We ran optB88-vdW//rev-vdW-DF2 on dissociation of adsorbed CHNH into CNH* and H* on Al-terminated Ni2Al3(10-11) (remark: not checked against measurements) and found that its reaction energy E_rxn, non-interacting separate adsorbates is 0.84 eV.
We ran r²SCAN+rVV10 on the etch step (*Ge)(*GeF)(*Si)SiF + F(g) → (*Ge)(*GeF)SiF2 + *Si• (F• breaking the Si-Si back bond) on Si0.5Ge0.5(100)-(2×1) surface, each dimer atom capped by one F (initial bond lengths at one Si site: Si–F 1.59 Å, Si–Si 2.36 Å, Si–Ge 2.39 and 2.47 Å, cell area 1.22 nm²) (remark: not checked against measurements; its electronic state is in doubt; one random arrangement of the alloy) and found that its energy of reaction at the most stable site found, referenced to the separated reactants is -3.79 eV.
When the reaction Na-O + HF → Na-F + H-O of one molecule with one Na-O bond in Na2Si2O5 in the amorphous state (at one 2.24 Å bond picked as typical, with the attacked Na bonded to 5 O, and the leaving O to 1 Si and 4 Na at angles of 96°, 99°, 101° and 170° to the bond) is calculated with r²SCAN+rVV10 (remark: this method missed its lab check on reaction energies; a learned potential made the glass; other bonds change too; the search is unsure in glasses with a metal; the molecule falls apart with no barrier; the attacked bond doesn't fully break), the energy change on reaction, starting from the free gas and the gas-free glass (negative when favoured) is -0.85 eV.
We ran r²SCAN+rVV10//rev-vdW-DF2 on the reaction Al(C2H5)2Cl* → Al(C2H5)Cl* + C2H5* on Al-terminated D023-ZrAl3(110) (remark: this method puts whole depositions too far uphill) and found that its reaction energy E_rxn, non-interacting separate adsorbates is 0.00 eV.
When the fragmentation of surface-bound SiICH3 into surface-bound CH3 and SiI on the Si-terminated (021) plane of C49-type TiSi2 (a shortest, b longest) is calculated with rev-vdW-DF2 (remark: not checked against measurements), the reaction energy E_rxn, non-interacting separate adsorbates is -0.46 eV.
When the etch step (*Ge)2GeBr2 → the surface without it + GeBr2(g) (GeBr2 leaving; once the site has reacted with 1 HBr) on Ge(100)-(2×1), with one H on each dimer atom (1.28 nm² cell) is calculated with r²SCAN+rVV10 (remark: this method missed its lab check on desorption), the reaction energy to separated products is 2.54 eV.
We ran RPBE//rev-vdW-DF2 on the reaction EtCpH* → (EtCp)* + H* on Si-terminated NiSi2(111) precovered with 13.0 Si per nm² (1.15 nm² cell, EtCpH: 1-ethylcyclopentadiene) (remark: not checked against measurements; the surface itself rearranges; the layer rearranges into a higher form than its reference, and a lower one may exist) and found that its reaction energy E_rxn, non-interacting separate adsorbates is 0.34 eV.
When the surface step RhO(acac)* → RhO* + acac* on the Rh(100) surface (acac: acetylacetonate) is calculated with optB88-vdW//rev-vdW-DF2 (remark: this method puts whole depositions too far uphill), the reaction energy E_rxn, non-interacting separate adsorbates is 0.36 eV.
We ran RPBE//r²SCAN+rVV10 on the etch step *RuBr + *Br → RuBr2(g) (the Ru is an adatom, and takes Br from the terrace) on Ru(10-10) with 1.1×10¹⁴ cm⁻² Br adsorbed on the terrace (0.92 nm^2 surface supercell) (remark: not checked against measurements; its electronic state is in doubt; r2SCAN+rVV10's magnetism here may be an artefact; the open-shell product is less sure) and found that its reaction energy to the separated products is 4.95 eV.
When CH3C(O)2CHC(CH)O* + O* → CH3C(O)2CHC(C)O* + OH* on Ir(100) is calculated with optB88-vdW//rev-vdW-DF2 (remark: not checked against measurements), the reaction energy E_rxn, non-interacting separate adsorbates is 0.04 eV.
When the reaction Al-O + H2 → Al-H + H-O of one molecule with one Al-O bond in amorphous Al3O3N (lowest found in a search over such bonds) is calculated with r²SCAN on r²SCAN+rVV10 geometries (remark: the same calculation in r2SCAN+rVV10 missed its lab check on reaction energies; a learned potential made the glass; the search is unsure in glasses with a metal; the attacked bond doesn't fully break), the energy change on reaction, starting from the free gas and the gas-free glass (negative when favoured) is 0.39 eV.
When the etch step (*N)2SiF2 + HBr(g) → (*N)SiBrF2 + *NH (HBr breaking the Si-N back bond; once the site has reacted with 1 HF; the site also has a dative bond to *NH2) on Si3N4(0001) (β phase) covered by NH2 at 6.0 per nm² and NH at 6.0 per nm² (1.50 nm^2 surface supercell) is calculated with HSE06-D3(BJ)//r²SCAN+rVV10 (remark: not checked against measurements; other bonds change too), the energy of reaction at the most stable site found, referenced to the separated reactants is -0.86 eV.